We ran GGA-PBEsol on PbSi₃C₂Ge₂ (P3m1, no. 156) (lattice fixed to that of SnSi₃C₂Ge₂) and found that its N(E) within ~0.2 eV of EF is 0.221 states/eV per atom.

When rutile WO₂ (P4₂/mnm, no. 136) is calculated with GGA-PBEsol (remark: doubtful), the N(E) within ~0.2 eV of EF is 0.247 states/eV per atom.